DFT results

Q: What does DFT-HSE06 give for the (11-20) face of trigonal GaPbIO6 [P312, no. 149] (7.8 Å film)?
A: The mean nearest-neighbour (NN) spacing is 1.879 Å, the distance between the top and bottom atomic planes of the slab is 7.513 Å and the shortest interatomic distance is 1.772 Å.

Task: estimate the DFT-PBEsol result for the (110) face of tetragonal TaCo4Al5 intermetallic [P4/mmm, no. 123] (8.0 Å film).
Answer: density of states within about 0.2 eV of the Fermi energy 0.700 states/eV per atom

Q: What does HSE12 give for the (100) surface of Y2Au2Bi [P4/mbm] (11.8 Å film)?
A: The theoretical band gap is 0.0 eV.

Task: estimate the DFT-PBEsol result for the (001) face of orthorhombic lanthanum yttrium germanide (LaYGe3) [Cmcm, no. 63] (6.0 Å film).
Answer: work function φ 3.6 eV

Task: estimate the HISS result for the (110) surface of NbRu3Co2Al4 [P4mm] (8.5 Å film).
Answer: density of states within about 0.2 eV of the Fermi energy 0.317 states/eV per atom

Q: What does SCAN+rVV10 give for a 2D sheet of monoclinic Mo2SSeTe2 [Cm, no. 8] (1 layer) (remark: doubtful)?
A: The electron affinity (EA) is 3.8 eV.

Q: What does MS0 give for monoclinic Sb2TaVO8 [Cm, no. 8]?
A: The hole conductivity effective mass (directional harmonic mean) is 3.434 m_e.

Q: What does vdW-DF-C09 give for orthorhombic Cr3Ni5 intermetallic [Cmmm, no. 65] (remark: doubtful)?
A: The density of states within about 0.4 eV of the Fermi energy is 1.239 states/eV per atom, the near-EF spin polarization is 33.44 % and the largest local magnetic moment (spin contribution) is 1.489 μB.

Q: What does DFT (LDA) give for neutral antisite scandium on the magnesium sublattice (Sc(Mg)) in cubic MgScCu4 intermetallic [F-43m, no. 216] (48-atom cell, from the pure elements) (remark: doubtful: it includes the strain energy of another functional's geometry)?
A: The formation energy is 0.2 eV.

Q: What does DFT-r2SCAN give for the (100) surface of Ca6AuAg [I4/mmm] (13.0 Å film)?
A: The work function φ is 2.8 eV.

Q: What does DFT-r2SCAN give for the (100) face of tetragonal SrCaAg intermetallic [I4mm, no. 107] (3.8 Å film)?
A: The surface energy per unit area is 0.6 J/m^2.

Task: estimate the DFT-PBEsol result for the (110) face of tetragonal RuCo2Al3 intermetallic [P4/mmm, no. 123] (6.1 Å film).
Answer: mean nearest-neighbour (NN) spacing 2.448 Å, distance between the top and bottom atomic planes of the slab 4.159 Å and shortest interatomic distance 2.365 Å